First-principles data

- monoclinic BaPuCl4 [C2/c, monoclinic]: r2SCAN+rVV10 density of states effective mass for electrons 5.5 m_0, conduction band effective density of states Nc at room temperature 3.3e+20 per cm³, energy offset of the next same-spin conduction band 0.04 eV, energy of the opposite-spin conduction band minimum above the CBM 0.54 eV, hole effective mass 43 m_0, density-of-states mass md* for holes 21 m_0
- K2VF5 [Immm]: r2SCAN+U bulk modulus B0 41 GPa